First-principles data

r2SCAN+rVV10//rev-vdW-DF2 gives the reaction MoH2Cp2* → MoH2(Cp)* + (Cp)* on Mo(110) precovered with 11.4 O per nm² (A = 1.75 nm²) (remark: the same calculation in rev-vdW-DF2 missed its lab check on clean surfaces' barriers; the layer has a lower arrangement that the search missed; the barrier may be far too high, as the path may not begin at the reactant's lowest pose) a reaction barrier measured from the adsorbed reactant of 2.05 eV and a TS energy vs. gas-phase reactant of -0.34 eV.
optB88-vdW//rev-vdW-DF2 gives SiBr₃I* → SiBr₂I* + Br* on the Si-terminated C54-TiSi₂(111) surface (remark: the same calculation in rev-vdW-DF2 missed its lab check) a reaction barrier measured from the adsorbed reactant of 0.33 eV and a TS energy vs. gas-phase reactant of -0.30 eV.